Simulation summary

CrSc on amorphous HfO2 by DFT-r2SCAN (remark: a learned potential made the glass) -> work function Φ of the detached electrode 3.16 eV, unrelaxed work of adhesion 3.58 J m⁻²
scheelite-type ZrGeO4 by PBE0 -> calculated smallest direct gap 6.74 eV, ρ_calc 6.07 g/cm3, energy relative to competing phases -16 meV per atom
cubic SrTe(100) deposited on tetragonal CuInS2(110) by r²SCAN+rVV10 -> interface separation energy 0.478 J m⁻², shortest interfacial contact distance 2.77 Å, interfacial dipole -1.44 eV
Fe5Ni4 (I4/mmm) by DFT-r2SCAN -> compression modulus 189 GPa
InAs/In0.5625Ga0.4375As0.125P0.5625Sb0.3125 on GaSb(001) by HSE06 + spin-orbit coupling -> valence band offset of InAs with respect to In0.5625Ga0.4375As0.125P0.5625Sb0.3125 -0.249 eV, calculated band gap of InAs 0.263 eV
tetragonal CuGa3As2Te2 (P-4m2) by DFT-r2SCAN -> lattice mismatch strain on InP(001) (best symmetry-preserving match) 1.6 %, smallest commensurate supercell area on InP(001) with strain ≤ 2% 17 Å², misfit strain ε on the InP(001) substrate (optimal simple match with symmetry preserved) 1.6 %, misfit strain for the best simple lattice match to InP(001) 1.6 %
orthorhombic GeS(100) on a hexagonal Al5C3N(0001) substrate by r²SCAN+rVV10 with HSE06 band edges -> valence band offset of GeS with respect to Al5C3N -0.155 eV, conduction band offset of GeS with respect to Al5C3N -0.768 eV
orthorhombic HfGe2(021)/monoclinic MgGeO3(110) by r²SCAN+rVV10 with HSE06 band edges (remark: this method failed a lab check: a barrier's change between two metals on one substrate) -> E_c − E_F at the interface 0.462 eV, E_F − E_v at the interface 4.12 eV
cubic ScAl3(111) deposited on cubic Cu(111) by r²SCAN+rVV10 -> interface separation energy 3.05 J m⁻², shortest interfacial contact distance 2.39 Å, work function difference (ScAl3 minus Cu) -0.560 eV
orthorhombic SrHfO3(010) deposited on cubic BaSnO3(100) by r²SCAN+rVV10 -> interface separation energy 3.12 J m⁻², shortest interfacial contact distance 2.02 Å, interfacial dipole -1.46 eV
orthorhombic ScAlN2(110) [wurtzite (10-10)] on an orthorhombic KNbO3(010) substrate by r²SCAN+rVV10 with HSE06 band edges -> valence band offset of ScAlN2 with respect to KNbO3 2.72 eV, conduction band offset of ScAlN2 with respect to KNbO3 3.64 eV
rhombohedral InBO3(10-11) on a monoclinic InTaO4(010) substrate by r²SCAN+rVV10 with HSE06 band edges -> valence band offset of InBO3 with respect to InTaO4 -0.0699 eV, conduction band offset of InBO3 with respect to InTaO4 -0.669 eV